Task: estimate the r²SCAN+rVV10 result for a surface Zr atom (bonded to 6 O, and to F of the adsorbate; 1.3 Å below the adsorbate-free surface's top heavy atom) beside reacted HF (split into F (on Zr) and H (on O)) on clean monoclinic ZrO₂(1̄11) surface (coverage = 0.75/nm2) (remark: other products may be lower).
Answer: smallest bond length d(Zr–O) 2.05 angstrom, longest Zr–O bond length 2.26 angstrom and Zr(surface)-F(adsorbate) bond distance 2.05 angstrom